Simulation summary

Crystal  Symmetry  Method  Shear modulus μ [GPa]  Young's modulus (Y) [GPa]
AlVO₃  #161  r²SCAN+U  102  267